First-principles data

| Formula | Symmetry | Case | Method | Remark | Result |
|---|---|---|---|---|---|
| orthorhombic Ba2Au2Sn | Immm | (100)-plane biaxial strain: +3% | HSE06 hybrid DFT | - | average volume per atom 31.4 Å³ per atom |
| ScSbO4 | Cmmm | -0.8% uniaxial strain along [010] | r2SCAN meta-GGA | without LO-TO splitting | ω_max(Γ) 782 1/cm |
| tetragonal W4MoAl | P4/mmm | - | PET-MAD-S 1.6 (machine-learned potential) | - | formation energy 0.06 eV atom⁻¹ |
| Sr2AlNbO6 | I4/m | - | HSE06 hybrid DFT | doubtful | theoretical band gap 4.61 eV |